PBEsol ΔSCF on r²SCAN+rVV10 geometries gives a surface Pt atom (bonded to 9 Pt, and to C and Ni of the adsorbate; 0.2 Å above the adsorbate-free surface's top heavy atom; one of 2 alike) beside the adsorbed product of the step Ni(CO)4 → Ni(CO)3* + CO* on Pt(111) (clean surface) (coverage 0.94 per nm²) (remark: its lab check passed, but had no case like this; the program warned about the relaxation's electronic state; the product may have lower forms) a Pt 4f7/2 BE (vs. E_F, one-point calibration to experiment) of 71.78 eV and a Pt 4f7/2 BE shift from the substrate signal of 0.72 eV.